Computed values

At the SevenNet-l3i5 (machine-learned potential) level, a sheet of InOCl (-1.2% biaxial strain in its plane) shows a lowest optical phonon at the zone centre (negative if imaginary) of 66.85 cm⁻¹.